{"formula": "Hf3Ru2Ga", "sg": "P4/mmm, #123", "xc": "r2SCAN+D3(BJ)", "DOS within ~0.4 eV of E_F [states/eV per atom]": 0.584}
{"formula": "In4AlP5", "sg": "R3m, #160", "xc": "DFT-PBEsol", "v_t (polycrystal) [km/s]": 2.800, "Debye temperature (elastic) [K]": 320.9}
{"formula": "ScNi4Ag", "sg": "F-43m, #216", "xc": "PET-OMat-S (machine-learned potential)", "polycrystalline longitudinal elastic wave velocity v_l [km/s]": 5.540, "v_t (polycrystal) [km/s]": 3.028, "Debye temperature (elastic) [K]": 424.9}
{"formula": "TiRh2Ga", "sg": "I4/mmm", "xc": "DFT (r2SCAN)", "intrinsic resistivity at 300 K [μΩ·cm]": 28.3}
{"formula": "CaCdCu4O6", "sg": "Pmm2, #25", "case": "-3% biaxial strain parallel to (100)", "xc": "HSE12s", "average volume per atom [Å³/atom]": 11.4}
{"formula": "Lu2TaNbSe8", "sg": "C2, #5", "xc": "PET-OMat-S (machine-learned potential)", "v_t (polycrystal) [km/s]": 1.883, "Debye temperature (elastic) [K]": 216.1}
{"formula": "SrOsRuO6", "sg": "P312, #149", "xc": "MACE-MPA-0 (machine-learned potential)", "lowest zone-centre optic mode frequency (negative when imaginary) [cm-1]": 95.55}
{"formula": "K2PdH6", "sg": "Fm-3m", "xc": "MS1", "average volume per atom [Å³/atom]": 15.3}